Simulation summary

When a Ga atom (neighbours O at 1.80, 1.88 and 1.90 Å; H at 1.58 Å; nearest metal Zn at 3.23 Å; 1.58 Å from the defect) at an O vacancy holding one H (charge -1; as H on metal; the missing O was bonded to 2 Ga and 1 Zn; nearest metals Zn at 1.6 Å, Ga at 1.8 Å, Ga at 1.9 Å, Zn at 3.2 Å and In at 3.3 Å) in a-InGaZnO4 is calculated with r2SCAN meta-GGA (remark: such values missed their lab check; a learned potential made the glass; it may ionize in a larger cell; metals trap two of the electrons, and in HSE06 such forms are almost never as stable as charge +1), the C_Q (e²qQ/h) of ⁷¹Ga is 20.4 MHz and the electric field gradient asymmetry parameter is 0.83.